{"formula": "Na3LaAc2Te6", "sg": "C2/m", "xc": "DFT-HSE06", "remark": "doubtful: it includes the strain energy of another functional's geometry", "E_mix (ref. NaAcTe2 and NaLaTe2, both R-3m) [meV per atom]": 1.724}